First-principles data

Crystal	Space group	Case	Functional	Remark	Result
GaBiO2S	P4mm	sulfur-site arsenic, 1 out of 6	r2SCAN	-	substitution energy E_sub 2.62 eV
Sc3O (scandium oxide)	P6322	(11-20) surface, slab thickness = 11.1 Å	HSE12s	-	density of electronic states g(E) within roughly 0.2 eV on either side of the Fermi level 0.816 states/eV per atom
RaAs2O6	P-31m	(10-11) surface, slab thickness = 3.5 Å	HSE06	-	ionization energy 7.79 eV
TiHfSiGe	P21/m	-	PBEsol	-	calculated E_gap 0.00 eV
TiMoC	I41md	-	BEEF-vdW	-	density of electronic states g(E) within roughly 0.2 eV on either side of the Fermi level 0.719 states/eV per atom
Ca2Pd3AuAs4 (calcium palladium gold arsenide)	P-4m2	-	r2SCAN	-	a-axis length 4.354 Å; lattice constant c 10.33 Å
Ag-Cu compound AgCu9	Cmmm	neutral silver vacancy defect, 50 atoms per supercell	HSE06	-	density of electronic states g(E) within roughly 0.4 eV on either side of the Fermi level 0.206 states/eV per atom
La-Ir-Au-Ga compound La2IrAu3Ga4	P-4m2	-	vdW-DF-cx	-	density of electronic states g(E) within roughly 0.4 eV on either side of the Fermi level 0.561 states/eV per atom
RbAgS3	C2/c	-	PET-OMat-S+D3(BJ) (machine-learned potential)	-	enthalpy of formation -0.51 eV/atom
NiCu5	P-3m1	-	HSE12s	-	calculated E_gap 0.00 eV
Na2LiRh3S6 (sodium lithium rhodium sulfide)	R-3	-	HSE12s	-	vL (polycrystal) 5.436 km s⁻¹; polycrystalline shear wave velocity 3.039 km s⁻¹; θD from elastic constants 391.6 K
Nb3Rh	Pm-3n	Cd substituting for Rh, 25% Cd	r2SCAN	-	a-axis length 5.177 Å; ⟨dNN⟩ (dopant site, 12-fold coordination) 2.942 Å; change in average atomic volume 1.834 %
Ca2Au6Sb (calcium gold antimonide)	P-3m1	(10-10) surface, slab thickness = 11.0 Å	r2SCAN	-	specific surface energy 0.85 J/m²
BeCd3Te4 (beryllium cadmium telluride)	I-42m	(100) surface, slab thickness = 15.7 Å	HSEsol	-	calculated E_gap 1.37 eV
Ti5Ni4P4 (titanium nickel phosphide)	P-1	nickel-site cobalt, 1 out of 8	r2SCAN+rVV10	-	density of electronic states g(E) within roughly 0.4 eV on either side of the Fermi level 0.661 states/eV per atom
YRu2Ga2B (yttrium ruthenium gallium boride)	P4/mmm	ruthenium-site copper, 1 out of 8	r2SCAN+rVV10	-	density of electronic states g(E) within roughly 0.4 eV on either side of the Fermi level 0.380 states/eV per atom
Hf3Ir2Au3	P-62m	neutral Ir vacancy, 24-atom cell, from the pure elements	vdW-DF2	doubtful: it includes the strain energy of another functional's geometry	energy of formation 1.27 eV
Sr-Ni compound Sr2Ni3	Cmce	(110) surface, slab thickness = 6.7 Å	mBEEF	-	work function φ 2.79 eV
Hf2TiS6 (hafnium titanium sulfide)	-	neutral sulfur-on-hafnium antisite defect in a sheet, 36 atoms per supercell	PBEsol	doubtful	electron affinity χ 5.33 eV
Rh4InSe8 (rhodium indium selenide)	F-43m	-	PBEsol	-	bulk modulus K 61 GPa
CsTlO2 (cesium thallium oxide)	R-3m	(11-20) surface, slab thickness = 3.5 Å	HSE06	-	mean nearest-neighbour distance 2.272 Å; distance between the top and bottom atomic planes of the slab 2.682 Å; min. internuclear distance 2.044 Å
Sc3SiN	-	(100) film, about 9 Å thick (on the ordered crystal's own axes), with Lu for the outermost Sc	MS0	-	work function φ 2.74 eV
Ru6GeSi5	Pmmm	neutral silicon vacancy defect (site 1 of 3), 24-atom cell, μi = μi(pure element)	LDA	doubtful: it includes the strain energy of another functional's geometry	energy of formation 2.11 eV
Hf4CN3	P-3m1	-	r2SCAN+SOC	doubtful: it includes the strain energy of another functional's geometry	enthalpy of formation -1.63 eV/atom